{"formula": "amorphous SiO2 with 4.1 OH per 100 Å² of surface", "case": "reaction O-H* + Ru(EtCp)2 → O-Ru(EtCp)* + EtCpH (Ru(EtCp)2 = bis(ethylcyclopentadienyl)ruthenium) at a full inhibitor layer of (dimethylamino)trimethylsilane (bound by SiMe3(NMe2) + H* → SiC3H9* + C2H7N; 2.8 per nm²), less one molecule per cell,, surface cell area 1.45 nm², p = 10 Pa", "xc": "transition-state theory on ωB97M-V//r²SCAN+rVV10", "remark": "not checked against measurements; one patch of a glass that a learned potential made; the slab has a lower form; with estimated vibrations", "base-10 logarithm of the product desorption rate constant in s⁻¹ at 250 °C": 9.0}